Computed values

We ran r2SCAN on the (F_O + In_Sn) complex in tetragonal rutile SnO₂ (defect charge of 0) (remark: such values missed their lab check) and found that its initial-state O 1s core-level binding-energy shift relative to the perfect crystal, averaged over 2 atoms 3.8 Å from the defect center is 0.17 eV and its ΔEB(O 1s) w.r.t. perfect bulk (initial-state approx., 1 atom, 4.0 Å from defect center) is 0.11 eV.
When F on O's site in monoclinic HfO2 (P21/c) (charge -1, on the O site with 3 Hf at 2.04 to 2.14 Å) is calculated with r2SCAN (remark: such values missed their lab check), the initial-state O 1s ΔBE referenced to the defect-free host (1 atom, distance to defect center 2.5 Å, algebraic minimum over 2 nonequivalent sites at that distance) is 0.01 eV, the initial-state ΔEB(O 1s) w.r.t. perfect crystal (one atom at r = 2.5 Å from defect center, higher-valued of 2 site types at this r) is 0.07 eV, the initial-state O 1s ΔBE referenced to the defect-free host (1 atom, distance to defect center 2.7 Å, algebraic minimum over 2 nonequivalent sites at that distance) is -0.28 eV, the initial-state ΔEB(O 1s) w.r.t. perfect crystal (one atom at r = 2.7 Å from defect center, higher-valued of 2 site types at this r) is -0.04 eV, the initial-state O 1s ΔBE referenced to the defect-free host (1 atom, distance to defect center 2.8 Å, algebraic minimum over 2 nonequivalent sites at that distance) is -0.10 eV and the initial-state ΔEB(O 1s) w.r.t. perfect crystal (one atom at r = 2.8 Å from defect center, higher-valued of 2 site types at this r) is -0.03 eV.
We ran r2SCAN on Cl on O's site next to a vacancy of Zr in monoclinic ZrO2 (P21/c) (charge -3, on the O site with 3 Zr at 2.05 to 2.16 Å) (remark: such values missed their lab check) and found that its initial-state O 1s core-level binding-energy shift relative to the perfect crystal, averaged over 2 atoms 3.4 Å from the defect center is -0.38 eV, its ΔEB(O 1s) w.r.t. perfect bulk (initial-state approx., 1 atom, 3.5 Å from defect center) is -0.46 eV, its ΔEB(O 1s) w.r.t. perfect bulk (initial-state approx., 1 atom, 3.7 Å from defect center) is -0.34 eV and its ΔEB(O 1s) w.r.t. perfect bulk (initial-state approx., 1 atom, 3.8 Å from defect center) is -0.33 eV.
When Mg_Zn in wurtzite ZnO (P6₃mc, #186) (defect charge of 0) is calculated with r2SCAN (remark: such values missed their lab check), the initial-state O 1s core-level binding-energy shift relative to the perfect crystal, averaged over 4 atoms 2.0 Å from the defect center is -0.26 eV, the ΔEB(O 1s) w.r.t. perfect bulk (initial-state approx., 1 atom, 3.2 Å from defect center) is 0.00 eV, the initial-state O 1s core-level binding-energy shift relative to the perfect crystal, averaged over 2 atoms 3.8 Å from the defect center is -0.01 eV and the ΔEB(O 1s) w.r.t. perfect bulk (initial-state approx., 1 atom, 5.0 Å from defect center) is 0.01 eV.